{"compound": "tetragonal CaMg6Y", "space_group": "P4/mmm", "system": "neutral Y antisite on the Mg site (site 2 of 2), periodic cell with 32 atoms", "method": "DFT (PBEsol)", "density of electronic states g(E) within roughly 0.4 eV on either side of the Fermi level [states/eV per atom]": 0.778}
{"compound": "D0c Pt3Al", "method": "HISS", "density of electronic states g(E) within roughly 0.4 eV on either side of the Fermi level [states/eV per atom]": 0.368}
{"compound": "TaRuCo2", "space_group": "I4/mmm", "system": "neutral Ta vacancy, 32-atom cell", "method": "hybrid DFT (HSE06)", "density of electronic states g(E) within roughly 0.4 eV on either side of the Fermi level [states/eV per atom]": 0.646}
{"compound": "NpAl2", "space_group": "Fd-3m", "method": "optB86b-vdW", "density of electronic states g(E) within roughly 0.4 eV on either side of the Fermi level [states/eV per atom]": 1.922, "DOS spin polarization near E_F [%]": 68.40, "largest single-site spin moment (m_max) [μ_B]": 3.805, "measured": "ordered moment = 1.5 μB (cubic Laves phase (MgCu2 type), for Np, neutron diffraction or Mössbauer)"}
{"compound": "TaW4N5", "space_group": "Cm", "method": "DFT-LDA", "density of electronic states g(E) within roughly 0.4 eV on either side of the Fermi level [states/eV per atom]": 0.453}
{"compound": "γ-titanium monoaluminide", "space_group": "P4/mmm", "method": "BEEF-vdW", "density of electronic states g(E) within roughly 0.4 eV on either side of the Fermi level [states/eV per atom]": 0.903}
{"compound": "monoclinic Y2OsNiSi4", "space_group": "Pm", "method": "vdW-DF-cx", "density of electronic states g(E) within roughly 0.4 eV on either side of the Fermi level [states/eV per atom]": 0.476}
{"compound": "monoclinic Y4AsPSe2", "space_group": "P2/m", "system": "neutral Se antisite on the As site, periodic cell with 32 atoms", "method": "DFT (r2SCAN)", "density of electronic states g(E) within roughly 0.4 eV on either side of the Fermi level [states/eV per atom]": 0.327}